Calculated properties

Formula	System	Method	Remark	Result
Pca2₁ HfO2 with 6.25% Ce on the cation sites	no applied stress, one SQS realization with cell contents Hf30Ce2O64	HSE06	-	mean static dielectric constant at fixed strain 22.0; clamped static relative permittivity along a (long axis) 19.3; static relative permittivity εr along the b axis at constant strain 23.6; low-frequency dielectric constant along [001], the polar axis, at constant strain 23.0
Ruddlesden-Popper Sr5Ti4O13	(001) film at -2% biaxial strain, space group Ccce, the ideal Ruddlesden-Popper cell's axes a ≤ b, single domain at 0 K and fixed strain	PBEsol	the same calculation in r2SCAN+rVV10 missed its lab check	⟨εs⟩ 98.4; total (electronic + ionic) out-of-plane dielectric constant 79.3; zero-frequency relative permittivity along a 108; static dielectric tensor component εbb 108; static permittivity parallel to the c axis 79.3
perovskite SrTiO3 containing 1 Sr vacancy and 2 interstitial H per 4 formula units	lowest-energy configuration found, relaxed at zero stress, space group Cm, pseudocubic axes a ≤ b ≤ c, single domain, clamped, 0 K	PBEsol	the same calculation in r2SCAN+rVV10 missed its lab check; functionals disagree over twofold along one direction; the cell is polar, so this may be a frozen ferroelectric's response; omits the quantum motion that keeps real SrTiO3 non-polar	⟨εs⟩ 51.7; zero-frequency relative permittivity along a 33.6; static dielectric tensor component εbb 87.9; static permittivity parallel to the c axis 33.5
anatase TiO2:Sn (1 Sn_Ti per 16 f.u.)	stress-free, space group P-4m2, the ideal anatase cell's axes a ≤ b, single domain at 0 K and fixed strain	PBEsol	the same calculation in r2SCAN+rVV10 missed its lab check	⟨εs⟩ 50.3; zero-frequency relative permittivity along a 61.8; static dielectric tensor component εbb 61.8; static permittivity parallel to the c axis 27.3
dual cation-doped m-HfO2 (P21/c) with Y on 3.12% and Sc on 3.12% of cation sites and charge-compensating vacancies on 1.56% of O sites	no applied stress, one SQS realization with cell contents Hf30YScO63	PBEsol	-	mean static dielectric constant at fixed strain 18.0; lowest eigenvalue of the clamped static dielectric tensor 15.1; intermediate principal clamped static permittivity ε^S 18.7; largest principal static dielectric constant at fixed strain 20.3
polar Pca2₁ phase of Hf0.5Zr0.5O2 with 6.25 cat.% Ca and compensating vacancies on 3.12% of O sites	no applied stress, one SQS realization with cell contents Hf15Zr15Ca2O62	r2SCAN	-	mean static dielectric constant at fixed strain 23.4; clamped static relative permittivity along a (long axis) 20.5; static relative permittivity εr along the b axis at constant strain 24.1; low-frequency dielectric constant along [001], the polar axis, at constant strain 25.8
Ti-substituted ZrO2 with the tetragonal P42/nmc structure and an Ti cation fraction of 37.5%	no applied stress, one SQS realization with cell contents Zr20Ti12O64	r2SCAN	the same calculation in r2SCAN+rVV10 missed its lab check; the tetragonal cell is distorted, and is tetragonal only on average	mean static dielectric constant at fixed strain 44.9; lowest eigenvalue of the clamped static dielectric tensor 21.5; intermediate principal clamped static permittivity ε^S 49.1; largest principal static dielectric constant at fixed strain 64.2
monoclinic (P21/c) Hf0.5Zr0.5O2 with Sr on 6.25% of the cation sites and compensating vacancies on 3.12% of the O sites	clamped to the polar phase's (111) plane at +2% biaxial strain, in its own lowest orientation, one quasi-random Hf15Zr15Sr2O62 cell	LDA	not checked against measurements	mean static dielectric constant at fixed strain 19.4; static κ normal to the film at fixed strain, with the long axis about 55° and the 2-fold axis about 55° off the film normal and the normal in the obtuse angle 20.2; average high-frequency dielectric constant ε∞ 5.17; lowest eigenvalue of the clamped static dielectric tensor 16.7; intermediate principal clamped static permittivity ε^S 20.4; largest principal static dielectric constant at fixed strain 21.1
Y- and Ta-codoped o-ZrO2 (Pca2₁), Y at 6.25% and Ta at 6.25% of the cation sublattice	(001) film, in-plane biaxial strain -2%, a single quasi-random Zr28Y2Ta2O64 configuration	LDA	not checked against measurements	mean static dielectric constant at fixed strain 23.5; clamped out-of-plane dielectric constant of the film (static) 25.4; average high-frequency dielectric constant ε∞ 5.49; clamped static relative permittivity along a (long axis) 20.2; static relative permittivity εr along the b axis at constant strain 24.9; low-frequency dielectric constant along [001], the polar axis, at constant strain 25.4
tetragonal (P42/nmc) phase of Hf0.5Zr0.5O2 doped with Cr on 18.8% of cation sites, with 4.69% of the O sites vacant for charge compensation	no applied stress, one SQS realization with cell contents Hf13Zr13Cr6O61	r2SCAN	the same calculation in r2SCAN+rVV10 missed its lab check; the tetragonal cell is distorted, and is tetragonal only on average	mean static dielectric constant at fixed strain 27.7; lowest eigenvalue of the clamped static dielectric tensor 21.2; intermediate principal clamped static permittivity ε^S 27.1; largest principal static dielectric constant at fixed strain 34.7
polar orthorhombic (Pca21) ZrO2	(111) layer biaxially strained by -1%	PBEsol	not checked against measurements	mean static dielectric constant at fixed strain 25.5; clamped out-of-plane dielectric constant of the film (static) 26.3; average high-frequency dielectric constant ε∞ 5.53; clamped static relative permittivity along a (long axis) 22.0; static relative permittivity εr along the b axis at constant strain 27.8; low-frequency dielectric constant along [001], the polar axis, at constant strain 26.7
tetragonal (P42/nmc) phase of HfO2 doped with Nd on 6.25% of cation sites, with 1.56% of the O sites vacant for charge compensation	εxx = εyy = -2% referred to the polar phase's (111) plane, this phase's own lowest-energy orientation, one SQS realization, Hf30Nd2O63	r2SCAN	the same calculation in r2SCAN+rVV10 missed its lab check; the tetragonal cell is distorted, and is tetragonal only on average; linear only in small fields	mean static dielectric constant at fixed strain 40.6; static εzz at fixed strain, z along the film normal and the fourfold axis at about 55° to z 55.6; lowest eigenvalue of the clamped static dielectric tensor 23.6; intermediate principal clamped static permittivity ε^S 31.5; largest principal static dielectric constant at fixed strain 66.7
tetragonal (P42/nmc) phase of ZrO2 doped with Tm on 12.5% of cation sites, with 3.12% of the O sites vacant for charge compensation	no applied stress, one SQS realization with cell contents Zr28Tm4O62	r2SCAN	the same calculation in r2SCAN+rVV10 missed its lab check	mean static dielectric constant at fixed strain 35.0; lowest eigenvalue of the clamped static dielectric tensor 24.5; intermediate principal clamped static permittivity ε^S 39.8; largest principal static dielectric constant at fixed strain 40.6
Y-doped m-Hf0.5Zr0.5O2 (P21/c), 6.25 cat% Y, with 1.56% compensating O vacancies	εxx = εyy = +1% referred to the polar phase's (001) plane, this phase's own lowest-energy orientation, one SQS realization, Hf15Zr15Y2O63	r2SCAN+rVV10	not checked against measurements	mean static dielectric constant at fixed strain 18.7; clamped out-of-plane static dielectric constant with the long axis normal to the film and the 2-fold axis in-plane 15.9; average high-frequency dielectric constant ε∞ 4.67; lowest eigenvalue of the clamped static dielectric tensor 15.6; intermediate principal clamped static permittivity ε^S 20.0; largest principal static dielectric constant at fixed strain 20.5
Gd-doped m-Hf0.5Zr0.5O2 (P21/c), 6.25 cat% Gd, with 1.56% compensating O vacancies	εxx = εyy = -2% referred to the polar phase's (001) plane, this phase's own lowest-energy orientation, one SQS realization, Hf15Zr15Gd2O63	LDA	not checked against measurements	mean static dielectric constant at fixed strain 17.4; clamped out-of-plane static dielectric constant with the long axis normal to the film and the 2-fold axis in-plane 15.1; average high-frequency dielectric constant ε∞ 5.10; lowest eigenvalue of the clamped static dielectric tensor 14.9; intermediate principal clamped static permittivity ε^S 18.1; largest principal static dielectric constant at fixed strain 19.2
Ga- and Ta-codoped o-ZrO2 (Pca2₁), Ga at 12.5% and Ta at 12.5% of the cation sublattice	no applied stress, one SQS realization with cell contents Zr24Ga4Ta4O64	LDA	linear only in small fields	mean static dielectric constant at fixed strain 27.0; clamped static relative permittivity along a (long axis) 21.0; static relative permittivity εr along the b axis at constant strain 29.1; low-frequency dielectric constant along [001], the polar axis, at constant strain 30.9
tetragonal (P42/nmc) phase of ZrO2 doped with Sm on 6.25% of cation sites, with 1.56% of the O sites vacant for charge compensation	no applied stress, one SQS realization with cell contents Zr30Sm2O63	LDA	the same calculation in r2SCAN+rVV10 missed its lab check	mean static dielectric constant at fixed strain 36.0; lowest eigenvalue of the clamped static dielectric tensor 24.8; intermediate principal clamped static permittivity ε^S 38.4; largest principal static dielectric constant at fixed strain 44.8
Ruddlesden-Popper phase Sr2TiO4 with 4 Pb substituted for Sr in a cell of 4 formula units	lowest arrangement found, stress-free, space group P21/m, the ideal Ruddlesden-Popper cell's axes a ≤ b, single domain at 0 K and fixed strain	PBEsol	the same calculation in r2SCAN+rVV10 missed its lab check	⟨εs⟩ 37.4; zero-frequency relative permittivity along a 60.6; static dielectric tensor component εbb 25.0; static permittivity parallel to the c axis 26.7
tetragonal (P42/nmc) Hf0.25Zr0.75O2 with Ge on 6.25% of the cation sites	stress-free, one quasi-random Zr23Hf7Ge2O64 cell	LDA	the same calculation in r2SCAN+rVV10 missed its lab check; the cell is held, and may deform if free	mean static dielectric constant at fixed strain 35.0; lowest eigenvalue of the clamped static dielectric tensor 21.9; intermediate principal clamped static permittivity ε^S 39.7; largest principal static dielectric constant at fixed strain 43.5
(Sc, Ta) co-doped monoclinic Hf0.5Zr0.5O2 (P21/c) with 3.12% Sc and 3.12% Ta on the cation sites	no applied stress, one SQS realization with cell contents Hf15Zr15ScTaO64	HSE06	-	mean static dielectric constant at fixed strain 18.3; lowest eigenvalue of the clamped static dielectric tensor 15.4; intermediate principal clamped static permittivity ε^S 18.8; largest principal static dielectric constant at fixed strain 20.6
tetragonal (P42/nmc) phase of ZrO2 doped with Al on 6.25% of cation sites, with 1.56% of the O sites vacant for charge compensation	εxx = εyy = -3% referred to the polar phase's (001) plane, this phase's own lowest-energy orientation, one SQS realization, Zr30Al2O63	r2SCAN	the same calculation in r2SCAN+rVV10 missed its lab check; the tetragonal cell is distorted, and is tetragonal only on average	mean static dielectric constant at fixed strain 35.3; static εr normal to the film (constant strain, C4 axis along the film normal) 18.6; lowest eigenvalue of the clamped static dielectric tensor 18.5; intermediate principal clamped static permittivity ε^S 40.1; largest principal static dielectric constant at fixed strain 47.2
Mg- and Nb-codoped o-ZrO2 (Pca2₁), Mg at 3.12% and Nb at 6.25% of the cation sublattice	no applied stress, one SQS realization with cell contents Zr29Nb2MgO64	r2SCAN+rVV10	-	mean static dielectric constant at fixed strain 25.9; clamped static relative permittivity along a (long axis) 22.0; static relative permittivity εr along the b axis at constant strain 28.0; low-frequency dielectric constant along [001], the polar axis, at constant strain 27.7
La- and Nb-codoped o-HfO2 (Pca2₁), La at 6.25% and Nb at 6.25% of the cation sublattice	(001) film, in-plane biaxial strain +2%, a single quasi-random Hf28La2Nb2O64 configuration	r2SCAN	not checked against measurements	mean static dielectric constant at fixed strain 28.4; clamped out-of-plane dielectric constant of the film (static) 29.5; average high-frequency dielectric constant ε∞ 4.77; clamped static relative permittivity along a (long axis) 21.5; static relative permittivity εr along the b axis at constant strain 34.3; low-frequency dielectric constant along [001], the polar axis, at constant strain 29.5
Al-doped m-Hf0.5Zr0.5O2 (P21/c), 6.25 cat% Al, with 1.56% compensating O vacancies	εxx = εyy = -1% referred to the polar phase's (001) plane, this phase's own lowest-energy orientation, one SQS realization, Hf15Zr15Al2O63	r2SCAN+rVV10	not checked against measurements	mean static dielectric constant at fixed strain 17.9; clamped out-of-plane static dielectric constant with the long axis normal to the film and the 2-fold axis in-plane 15.5; average high-frequency dielectric constant ε∞ 4.65; lowest eigenvalue of the clamped static dielectric tensor 15.0; intermediate principal clamped static permittivity ε^S 18.8; largest principal static dielectric constant at fixed strain 19.8